Simulation summary

Q: What does PET-OMat-S (machine-learned potential) give for BaC₂Cl₂N₂PbS₂ (Pm) (remark: doubtful: it includes the strain energy of another functional's geometry)?
A: The E_mix (ref. BaNCSCl and PbNCSCl, both P21/m) is 8.358 meV atom⁻¹.